DFT results

Compound; Space group; Theory; Transverse speed of sound in a polycrystal [km/s]; Elastic Debye temperature [K]
Mn2FeCo5; C2/m; PET-OMat-S (machine-learned potential); 2.982; 439.7